Calculated properties

[r²SCAN] iridium monosilicide (IrSi) (space group Pnma), iodine interstitial (I_i), minimum-energy configuration, I_Si plus kicked-out Si, I coordination 6 Ir + 3 Si, off-lattice host Si: shortest I-Ir distance = 2.58 Å, shortest I-Si distance = 2.92 Å, distance of I from the nearest ideal Si site (a vacated one) = 0.14 Å